* Ir(111)-(2×2)-O (θ = 1/4, fcc sites), surface Ir atom (bonded to O and 9 Ir, and to Hf of the adsorbate; 1.3 Å below the adsorbate-free surface's top heavy atom) beside reacted HfI4 (split into HfI3 (on Ir and O) and I (on Ir)), coverage 0.98 per nm²: r2SCAN ΔSCF on r2SCAN+rVV10 geometries (remark: its lab check passed, but had no case like this; other products may be lower) iridium 4f7/2 electron binding energy below the Fermi level after calibration against a single experimental peak 60.67 eV, Ir 4f7/2 binding energy shift relative to the substrate peak -0.14 eV, Ir 4f7/2 initial-state shift vs. the substrate line -0.26 eV, Ir 4f7/2 XPS shift due to final-state effects, measured from the substrate's own peak 0.12 eV